formula & system & theory & result \\
\hline
F substituting for one Ni atom at a depth of 3.3 Å in Ni/Si-terminated NiSi(010) & lattice parameters b < a < c, F moves off the lattice site on relaxation & rev-vdW-DF2 & Δz of F from the topmost clean-surface atoms (positive outward) -3.58 Å; off-center displacement of F 1.02 Å; shortest F–Si distance 1.84 Å; net Bader charge of F -0.98 e; maximum atomic displacement d_max in the host 0.38 Å \\
RuAl(110) slab with one F atom substituted at the Ru site 2.1 Å below its Al/Ru-terminated surface & F displaced from the lattice site after relaxation & rev-vdW-DF2 & Δz of F from the topmost clean-surface atoms (positive outward) -2.34 Å; off-center displacement of F 0.87 Å; shortest F–Al distance 2.05 Å; shortest F–Ru distance 2.32 Å; net Bader charge of F -0.95 e; maximum atomic displacement d_max in the host 0.12 Å \\
activated complex for fluorine diffusion into the silicon-terminated (111) face of CoSi2 & between the most stable absorbed states of F at depths ≤ 2.58 Å and 2.58–5.16 Å, at 2.0 atoms/nm² & rev-vdW-DF2 & Δz of F from the topmost clean-surface atoms (positive outward) -2.86 Å; shortest F–Si distance 1.72 Å; shortest F–Co distance 1.96 Å; net Bader charge of F -0.92 e \\